First-principles data

Mn2Pt6Ni (space group Fmmm) / r2SCAN (remark: not the ground state) / net moment 1.1 μB/atom
Fe7Ir(100) surface (space group I4/mmm), film 8.0 angstroms in thickness / r2SCAN / net moment 2.6 μB/atom
AgNiO2(100) surface (space group C2/m), film 5.2 angstroms in thickness / HSE06 / net moment 0.2 μB/atom
CrMnSb2O8 (space group Cmmm) / PBEsol (remark: not the ground state) / net moment 0.6 μB/atom
MnCo5 (space group P4/mmm), (101) surface, 9.5 Å film / r2SCAN (remark: doubtful) / net moment 2.0 μB/atom
RhCo, slab model of the (110) surface, approx. thickness: 9 Å, orientation: {100} (parent cubic basis) / r2SCAN / net moment 1.6 μB/atom
FeCuAs2O6 (space group R3) / EV93 / net moment 0.3 μB/atom
Fe7Ni2 (space group P-3m1), (0001) surface, 14.6 Å film / r2SCAN / net moment 2.4 μB/atom